Computed values

Compound  Functional  Remark  Result
gas-phase reaction CH3NCH2 → CH2NCH2 + H  PBE0-D3(BJ)  not checked against measurements  reaction enthalpy at 298 K 349.1 kJ/mol; reaction entropy at 298 K and 1 bar 111 J/(mol K)
the gas-phase silylation ZnCl2 + SiH4 → Zn(SiH3)Cl + HCl  CCSD(T)//ωB97X-D3(BJ)  not checked against measurements  reaction enthalpy at 298 K 89.8 kJ/mol